In2CuAu2Ag (P3m1) by PET-OMat-S (machine-learned potential) → C11 98.34 GPa, C12 96.03 GPa, C13 62.86 GPa, C33 134.2 GPa, C44 2.80 GPa
ordered Si0.5Ge0.4Sn0.1 (Imm2), -2.4% [001] uniaxial strain by PET-OMat-S (machine-learned potential) → cell volume per atom 23 A^3/atom
CuAl2 (I4/mmm) by HSE06 hybrid DFT → calculated band gap 0.0 eV [observed: CuAl2 (CuAl2 type, I4/mcm): band gap 0 eV (a metal, no gap)]
PbMgSe2 (Pmmn), +4.5% shear strain between [010] and [100] by HSE12s → calculated smallest valence-to-conduction band gap at the same k-point 1.882 eV